Computed values

formula; space group; case; method; remark; density of states N(E) averaged over approximately EF ± 0.4 eV [states/eV per atom]
Pt12NbAl17; P-31m; -; PBEsol; -; 0.271
Ca3Pd4Sn2; C2/m, monoclinic; Sn-site Si, 1 in 8; r2SCAN+SOC; doubtful; 0.421